Calculated properties

* Hf3ZrCN2 in R3m, (11-20) surface, 8.0 Å film: HSE06 hybrid DFT (remark: doubtful: it includes the strain energy of another functional's geometry) surface energy per unit area 2.61 J m⁻²
* Pt4Ni3Ga in I4/mmm, tetragonal, (100) surface plane, 3.8 Å thin film: PET-OMat-S (machine-learned potential) surface energy per unit area 1.86 J m⁻²
* Ti4RuPd in P4/mmm, tetragonal, (101) surface plane, 5.8 Å thin film: DFT (PBEsol) surface energy per unit area 2.44 J m⁻²
* TaSn in P213, (001) surface, 8.1 Å film: HSE06 hybrid DFT (remark: doubtful: it includes the strain energy of another functional's geometry) surface energy per unit area 1.51 J m⁻²
* YF3 in P-3c1, (0001) surface, 10.4 Å film: r2SCAN meta-GGA surface energy per unit area 0.63 J m⁻²
* ordered Hg0.5Zn0.5Se in I-42d, tetragonal, (110) surface plane, 4.2 Å thin film: DFT (PBEsol) surface energy per unit area 0.24 J m⁻²
* AgAl7 in R-3m, rhombohedral, (11-20) surface plane, 5.7 Å thin film: DFT (PBEsol) surface energy per unit area 1.07 J m⁻²
* TaCu2 in P6/mmm, hexagonal, (11-20) surface plane, 8.4 Å thin film: DFT (PBEsol) surface energy per unit area 2.54 J m⁻²